cubic rubidium lead iodide by DFT-r2SCAN -> shear modulus (Hill average) 7.34 GPa, Young's modulus (Hill average) 19.18 GPa, elastic constant C11 40.63 GPa, elastic constant C12 4.61 GPa, elastic constant C44 3.61 GPa
GST in #8 by optB88-vdW -> formation energy -0.07 eV per atom; vs experiment: Ge2Sb2Te5 (layered tetradymite-like, P-3m1): formation enthalpy -0.1107 eV/atom (298 K, silver-saturated, extrapolated from 455-505 K, EMF of galvanic cells)
Cs<sub>2</sub>SnBrClI<sub>4</sub> in #107 by DFT-PBEsol -> volume 40.3 Å³ per atom
zincblende gallium arsenide in #216, (001) in-plane biaxial strain of -3%, no out-of-plane cell relaxation by DFT-PBE -> mean distance to the nearest neighbour 2.448 Å, shortest distance from Ga to its first shell of neighbours 2.448 Å, longest distance from Ga to its first shell of neighbours 2.448 Å
Au<sub>3</sub>CdSn in #156 by DFT (LDA) (remark: without LO-TO splitting) -> highest zone-center phonon 177 cm⁻¹
TaW6 in Fmmm, -1% biaxial strain in the (010) plane by DFT-PBE -> longest distance from Ta to its first shell of neighbours 2.786 Å, strain normal to the (010) plane 0.864 %
tetratantalum hafnium pentacarbide in #71, uniaxial strain ε = +0.5% along [001] by DFT-PBE -> density of states within about 0.2 eV of the Fermi level 0.273 states/eV per atom, energy relative to the unstrained cell 0.357 meV/atom, uniaxial stress, positive in tension 2.365 GPa
KLaTi<sub>2</sub>O<sub>6</sub> in #121, biaxial ε<sub>∥</sub> = +0.8%, (001) plane by DFT-PBE -> energy relative to the unstrained cell 1.300 meV/atom, mean in-plane stress, positive in tension 2.379 GPa
SnSi<sub>4</sub>Ge<sub>5</sub> in #119 by DFT-PBEsol -> computed band gap 0.20 eV
Ta<sub>5</sub>Ti<sub>2</sub>Ru<sub>7</sub> in #123, biaxial ε<sub>∥</sub> = +1.5%, (001) plane by DFT-PBEsol -> strain normal to the (001) plane -2.046 %
BaSnHf2O6 in P4/mmm, at 5 GPa by DFT (LDA) (remark: doubtful) -> hole mass (harmonic mean over directions) 0.783 m_e
Ga<sub>3</sub>AlO<sub>6</sub> in #148 by GFN1-xTB (tight binding) -> energy relative to the R3 order 6.951 meV/atom